DFT results

| crystal | symmetry | case | functional | remark | result |
|---|---|---|---|---|---|
| Hf3Zr2SSe9 | P3m1 | - | PET-OMat-S+D3(BJ) (machine-learned potential) | without LO-TO splitting | top optical phonon 298 cm⁻¹ |
| Ba₂O₆PbTi | Fm3̄m | (001) plane strained biaxially by +3% | vdW-DF-C09 | - | volume 14.9 Å³ per atom |
| Al₄CoNi₂Ta | P4/mmm | - | MS-B86bl | - | net moment 0.14 μB per atom |
| Au₂Nb | P6/mmm | (0001) plane strained biaxially by +2% | HSE06 | - | calculated band gap 0.00 eV |